We ran WC on MgZn5S6 [C222, #21] and found that its effective mass of electrons is 0.18 m0. When ordered In0.75Ga0.25S [Cm, #8] (+1% (100) biaxial strain) is calculated with r2SCAN+D3(BJ), the effective mass of electrons is 0.18 m0. We ran r2SCAN on AgCuHgSiS4 [I-4, #82] and found that its effective mass of electrons is 0.17 m0. We ran LDA on CO2 [Pnma, #62] (P = 1.5 GPa) and found that its effective mass of electrons is 0.98 m0. When Be4ZnTe5 [I-4m2, #119] is calculated with r2SCAN, the effective mass of electrons is 0.38 m0. We ran r2SCAN on cubic Hf3N4 (uniaxial strain ∥ [111]: +2.4%) and found that its effective mass of electrons is 0.41 m0. We ran LDA on ordered ZnSe0.2Te0.8 [Cm, #8] (uniaxial strain ∥ [001]: +3%) and found that its effective mass of electrons is 0.08 m0. We ran r2SCAN on InGaAlN3 [P3m1] and found that its effective mass of electrons is 0.16 m0.